Simulation summary

We ran PBEsol on a neutral vacancy on the nitrogen sublattice (V_{N}) in a sheet of aluminium nitride (AlN) (cell size N_atoms = 32) and found that its height between the outermost atoms is 0.000 Å, its mean outward shift of the defect site's first shell of neighbours is -0.117 Å and its largest shift of a host atom is 0.117 Å.

We ran SevenNet-l3i5 (machine-learned potential) on Ti3CuAl2 (001) (P2/m, No. 10) (20.4 Å slab) and found that its surface energy is 1.40 J/m2.

When zinc-blende gallium bismide (110) (11.2 Å slab) is calculated with LDA (VWN) (remark: doubtful), the density of states within about 0.2 eV of the Fermi level is 0.058 states/eV per atom.

When ordered Mg0.5Zn0.5O (11-20) (R3m, No. 160) (6.4 Å slab) is calculated with rigid-ion Morse (force field), the surface energy is 1.28 J/m2.